Calculated properties

Calculations on Br2 La2 Pb1 (R-3m) with r2SCAN+rVV10 yield a m_e* in the ab plane of 0.32 m_e and an electron effective mass along the c axis of 1.8 m_e.